First-principles data

- K4HgP2 (space group R-3m), (11-20) surface, 14.0 Å film: GGA-PBEsol calculated Eg 0.6 eV
- Al₆Cu₅Ni(0 1 0) (space group Cmmm), 6.2 Å thick layer: HSE calculated Eg 0.0 eV
- Mo₅Ti₃(0 1 0) (space group C2/m), 4.5 Å thick layer: GGA-PBEsol calculated Eg 0.0 eV
- Ti₂ZrSiO₈(1 0 0) (space group Cmmm), 9.5 Å thick layer: HSE calculated Eg 3.1 eV
- Ti4Mn4Co4Sn3Ge (space group P-43m): HSE calculated Eg 1.0 eV
- NiCo₂PdGe₂ (space group P3m1): EV93 calculated Eg 0.0 eV
- Al₄AuAg₃O₈ (space group Imm2): HSE calculated Eg 1.9 eV
- Na₃Rb₂Br₅(0 1 0) (space group C2/m), 6.7 Å thick layer: r²SCAN calculated Eg 4.0 eV
- Al2Te5 (space group Cmc21): evGW0@r2SCAN calculated Eg 1.8 eV
- Ca5N2Se2 (space group C2/m): DFT-LDA calculated Eg 1.1 eV
- Yb₆O₆Se₂S (space group P3̄1m): LAK (remark: 4f levels left out) calculated Eg 3.0 eV
- BaCa3Se4 (space group P4/mmm), (110) surface, 12.2 Å film: HSE calculated Eg 2.9 eV
- IrNi4, (100) film, about 8 Å thick ({310} on the underlying cubic axes), with Cu for the outermost Ni: HISS calculated Eg 0.0 eV
- Ta3Nb4 (space group I4/mmm), (110) surface, 9.3 Å film: r2SCAN+SOC calculated Eg 0.0 eV
- TaTi₅N₆(0 1 0) (space group C2/m), 4.5 Å thick layer: vdW-DF-cx calculated Eg 0.0 eV
- Be₄Si₃CN₈ (space group C2): HSE calculated Eg 4.9 eV
- Al₇P₄SbAs₂ (space group P1): HSE calculated Eg 2.0 eV
- Cd3Zn3Te3SSe2 (space group Cm): GW (G0W0 from PBE) calculated Eg 1.1 eV
- CdUO₄(0 1 0) (space group Cmmm), 7.1 Å thick layer: SOGGA calculated Eg 2.1 eV
- Al₃CuCo₂(1 0 1) (space group P4/mmm), 5.4 Å thick layer: PBEsol+DMFT calculated Eg 0.0 eV
- BiIrS(1 0 0) (space group Pca2₁), 12.3 Å thick layer: HISS+SOC calculated Eg 0.8 eV
- B2 neptunium monotelluride: HSEsol calculated Eg 0.0 eV
- L12 Pd₃Y(1 1 1) (space group Pm3̄m), 7.0 Å thick layer: HSE calculated Eg 0.0 eV; vs expt.: bulk Pd3Y (Pm-3m): band gap 0 eV (a metal, no gap)
- Ag₆LaBa₂ (space group P6/mmm): HSE calculated Eg 0.0 eV
- CuNa₅N₂ (space group I4/mmm): GGA-PBEsol calculated Eg 0.0 eV
- ZnRhSr(1 0 0) (space group P4/nmm), 9.0 Å thick layer: HSE calculated Eg 0.0 eV
- InAg₈(0 0 1) (space group I4/mmm), 4.1 Å thick layer: r²SCAN calculated Eg 0.0 eV
- AuKCl₂(1 0 0) (space group C2/m), 4.1 Å thick layer: HISS+SOC calculated Eg 5.6 eV
- Ag₅Au (space group P4/mmm): r2SCAN+D3(BJ)+SOC calculated Eg 0.0 eV
- NbTeI₃ (space group P2/c), two-dimensional (2D) nanosheet, number of layers: 1: r2SCAN+D3(BJ) calculated Eg 0.9 eV
- ullmannite-type IrSbS(0 0 1), 6.0 Å thick layer: r2SCAN+rVV10 calculated Eg 0.6 eV
- Ba2InTe4 (space group P21/m), (100) surface, 7.8 Å film: HSE calculated Eg 0.0 eV